{"compound": "otherwise clean GaP(001)-2×4 with mixed dimers", "system": "reaction AsH3(g) + Cl* → AsH2* + HCl(g) (exchange with a surface group; the molecule's H atom bonds to the surface group's Cl atom, and the rest of the molecule stays on the surface) at a surface Ga atom, a neighbouring P bears H, 2.36 nm² cell", "method": "r2SCAN+rVV10", "remark": "not checked against measurements; the barrier may be largely the molecule's release from another site", "reaction barrier with respect to the adsorbed initial state [eV]": 1.21, "energy of the transition state with respect to the infinitely separated reactants [eV]": 0.35, "reverse barrier (from the adsorbed state) [eV]": 1.29, "maximum rise in energy from any state to a later one on the full reaction and desorption profile [eV]": 1.49}
{"compound": "reaction Ru(C6H6)(chd)(g) + AlH(CH3)2(g) → RuAl(s) + 2 C6H6(g) + 1/2 H2(g) + 2 CH4(g)", "system": "chd: 1,3-cyclohexadiene", "method": "RPBE//rev-vdW-DF2", "remark": "this method missed its lab check, putting depositions too far uphill", "reaction energy (electronic) [eV]": -4.42, "free energy of reaction, ΔG_r, at 200 °C and a partial pressure of 1 bar for each gas [eV]": -5.73, "free energy of reaction, ΔG_r, at 300 °C and a partial pressure of 1 bar for each gas [eV]": -6.00, "free energy of reaction, ΔG_r, at 400 °C and a partial pressure of 1 bar for each gas [eV]": -6.26}
{"compound": "amorphous In-Ga mixed oxide with a molar In-to-Ga ratio of 1:2", "system": "Ga atom (bonded to 5 O; 3.12 Å from the defect) at interstitial H (charge -1; as H on metal; nearest metals Ga at 1.7 Å, In at 2.1 Å, Ga at 2.5 Å, Ga at 3.1 Å and Ga at 3.4 Å)", "method": "LAK on r2SCAN geometries", "remark": "such values missed their lab check; a learned potential made the glass; usually not the lowest form at this charge", "⁷¹Ga C_Q [MHz]": 15.5}
{"compound": "AlF₃ (aluminum fluoride)", "system": "struck Al lattice atom, α-AlF₃ structure, struck atom bonded to 6 F, 176-atom cell, T = 0 K, recoil along [1 -0.81 -0.19 0.09] (four-index hexagonal axes), 38° off the nearest bond vector, passing 1.0 Å from the F atom 3.4 Å ahead", "method": "r2SCAN molecular dynamics", "maximum PKA displacement at a recoil energy of 11.9 eV [Å]": 1.26, "maximum PKA displacement at a recoil energy of 14.3 eV [Å]": 1.52, "maximum PKA displacement at a recoil energy of 17.2 eV [Å]": 1.79, "maximum PKA displacement at a recoil energy of 20.6 eV [Å]": 2.03, "maximum PKA displacement at a recoil energy of 24.8 eV [Å]": 2.65, "maximum PKA displacement at a recoil energy of 29.7 eV [Å]": 3.01}
{"compound": "cubic C", "space_group": "Fd3̄m", "system": "substitutional La dopant (La_{C}), charge state q = 0, spin S = 1/2, defect density 1×10²⁰ cm⁻³", "method": "r2SCAN + T-matrix and Boltzmann transport", "remark": "this method missed its lab check; leaves out scattering by the defect's spin or reorientation; rough, as its electronic state depends on the k-points; the force constants are rough", "phononic thermal conductivity k_ph at 200 K [W/m-K]": 469, "phononic thermal conductivity k_ph at 400 K [W/m-K]": 344, "phononic thermal conductivity k_ph at 600 K [W/m-K]": 322}
{"compound": "reaction step from Al(CH₃)₃F* and PtF₅* to Al(CH₃)₂F* and Pt(CH₃)F₅* on the Pt(111) facet", "method": "harmonic transition-state theory on rev-vdW-DF2", "remark": "this method missed its lab check on barriers; a bond is so stretched that an adsorbate may be little more than its pieces; only an estimate, as no saddle converged", "log10 of the site-normalized backward rate constant in s⁻¹ at unit coverages, 300 °C": -3.4}
{"compound": "Ru(0001) covered by a quarter monolayer of hcp-hollow O in a (2×2) structure", "system": "band of the Ru-C stretch of CH3 bonded to Ru (one mode per cell) at the reacting site after the step Pt(MeCp)Me3 → Pt(MeCp)Me2* + Me*, computational cell 1.0 nm² in area", "method": "rev-vdW-DF2", "remark": "such values missed their lab check in r2SCAN+rVV10; the product may have lower forms", "harmonic frequency [1/cm]": 460}
{"compound": "(101) surface of α-cristobalite SiO₂ with a single-silanol density of 4.9 nm⁻²", "system": "C atom (in a molecule with no bond to the surface; bonded to 3 H and Hf; one of 2 alike) of intact adsorbed HfCp2Me2, coverage = 0.61/nm2", "method": "HSE06 ΔSCF on r2SCAN+rVV10 geometries", "remark": "not checked against measurements", "core-level C 1s binding-energy shift (relative to C bonded to 3 H and Hf in gaseous HfCp2Me2) [eV]": -0.27}
{"compound": "hydroxylated monoclinic HfO₂(001) surface bearing 7.6 bridging OH per nm²", "system": "reaction O-H* + AlEt3 → O-AlEt2* + C2H6 (first ligand exchange), simulation box cross-sectional area: 1.06 nm2", "method": "r2SCAN+rVV10", "computed E_gap (thin slab, incl. surface states, before reaction) [eV]": 4.80, "computed band gap of the thin slab at the transition state (surface states included) [eV]": 3.79, "computed thin-slab band gap including surface states after the reaction and removal of any gaseous product [eV]": 3.74}
{"compound": "fivefold site on the (100) surface of ScF₃", "system": "reaction Sc(THF)2* + 3 F* → Sc vacancy + ScF3(THF)2(g) at a top Sc atom (originally bonded to 5 F), periodic surface cell, 1.62 nm² in area", "method": "ωB97M-V//r2SCAN+rVV10", "remark": "not checked against measurements; a state may be metastable; includes a rearrangement of the surface; the vacancy's form may be peculiar to r2SCAN+rVV10", "desorption energy (E_des) of the etch product [eV]": 4.89}
{"compound": "crystalline InGaZnO₄ (R3m) containing 7.7×10²⁰ cm⁻³ of substitutional Br on 1.56% of the O positions", "system": "Ga and Zn each in their own layers, supercell of neutral dopants, dopant site with 1 Ga and 3 Zn nearest neighbors, lattice constants from undoped r2SCAN, SOC not included", "method": "TASK on r2SCAN geometries", "remark": "the same calculation in HSE06 missed its lab check", "ε_F − ε_v [eV]": 3.646, "doping-induced increase in optical bandgap [eV]": 0.978, "electron optical effective mass [mₑ]": 0.392, "Drude plasma frequency [eV]": 1.64}
{"compound": "an extra Ti atom in amorphous Si3N4", "system": "charge +2, Fermi level at mid-gap, mean over cells' lowest sites", "method": "r2SCAN+rVV10 on r2SCAN geometries", "remark": "not checked against measurements; a learned potential made the glass; the guest binds to a flaw of the glass in some cells; charge or spin leaves the guest in some cells", "solution energy with respect to elemental bulk Ti [eV]": 0.07, "solution energy relative to a free Ti atom [eV]": -4.80}
{"compound": "hydroxylated MgO(111) surface (13.1 bridging OH/nm²)", "system": "band of the bend of OH bonded to three Mg (the 2nd highest in wavenumber of 4 such; one mode per cell) at the reacting site after the step O-H* + Hf(NMe2)4 → O-Hf(NMe2)3* + HNMe2, computational cell 0.9 nm² in area", "method": "r2SCAN+rVV10", "remark": "not checked against measurements; the product may have lower forms", "absolute IR intensity A per cell (E-field perpendicular to the surface) [km/mol]": 0.3}
{"compound": "oxidation of the Si–Si bond in the silicon cluster model Si(OH)₃–SiH(SiH₃)₂ by aqueous peracetic acid", "system": "3 additional explicit water molecules, 1 M etchant, stepwise oxidation", "method": "ωB97M-V/SMD//B3LYP-D4", "remark": "this method missed its lab check", "electronic energy ΔE of the prereaction complex referenced to the free reactants [kJ mol⁻¹]": -54.0, "electronic energy of TS1 (Si–O bond formation and H transfer) relative to the separated reactants [kJ mol⁻¹]": 3.7, "electronic energy of formation of the first intermediate (adduct) from the isolated reactants [kJ mol⁻¹]": -13.5, "electronic energy change from the isolated reactants to transition state 2 (hydrogen transfer) [kJ mol⁻¹]": -12.7, "electronic energy of the second intermediate (adduct) relative to the isolated reactants [kJ mol⁻¹]": -22.9, "electronic energy of the third transition state relative to the separated reactants (Si-O forms, Si-Si breaks, O-O breaks and H transfer) [kJ/mol]": 2.3}
{"compound": "CH₃O adsorbed on (321)-oriented Mo precovered with ethylbenzene at 1.2 × 10¹⁴ molecules/cm²", "system": "1.67 nm² cell, PhEt: ethylbenzene", "method": "RPBE//rev-vdW-DF2", "remark": "the same calculation in rev-vdW-DF2 missed its lab check on clean surfaces; the clean surface's cell may differ in width", "adsorption energy relative to that on the clean surface (positive = destabilized) [eV]": 0.10}
{"compound": "reaction of the NH₂O⁻ anion with GeH₃–SiH₃ (model compound for SiGe) that cleaves the Ge–Si linkage in water", "system": "3 additional explicit water molecules, 1 M etchant, direct pathway without adduct formation", "method": "PBE0-D3(BJ)/SMD//B3LYP-D4", "remark": "this method missed its lab check; the change with temperature is unreliable; ωB97M-V's barriers for Ge and SiGe are far above those from measured etch rates", "decadic logarithm of the Eyring–Polanyi rate per bond in s⁻¹ at 80 °C with etchant at 1 mol dm⁻³": -6.5}